DFT results

Within r2SCAN, monoclinic Cu2MgSiTeSe3 (Cm, No. 8) is found to have an electronic dielectric constant of 7.74, a lattice contribution to the permittivity ε_latt of 2.04, a RI of 2.78, a Δn of 0.164, a normal-incidence reflectance below the band gap of 0.222 and an αel of 30.8 Å³ per formula unit.
monoclinic VSb(PO4)2 (P2_1/m, No. 11) was studied in r2SCAN+U and HSE06, where its electronic dielectric constant equals 3.34, its lattice contribution to the permittivity ε_latt equals 7.02, its RI equals 1.83, its Δn equals 0.171, its normal-incidence reflectance below the band gap equals 0.086 and its αel equals 16.3 Å³ per formula unit.
Within r2SCAN+U and HSE06, tetragonal cobalt iron aluminum oxide CoFeAlO4 (P4_122, No. 91) is found to have an electronic dielectric constant of 4.21, a lattice contribution to the permittivity ε_latt of 7.59, a RI of 2.05, a Δn of 0.006, a normal-incidence reflectance below the band gap of 0.119 and an αel of 8.75 Å³ per formula unit.
Within HSE06, monoclinic VO(PO4) (oxovanadium(V) phosphate) (C2/c, No. 15) is found to have an electronic dielectric constant of 6.01, a RI of 2.45, a Δn of 0.802, a normal-incidence reflectance below the band gap of 0.177 and an αel of 11.7 Å³ per formula unit.